Crystal, Symmetry, Theory, Heat of formation [eV/atom]
monoclinic NaSbSe2, #15, r²SCAN, -0.76
tetragonal LuPdCuIn, #129, r²SCAN, -0.59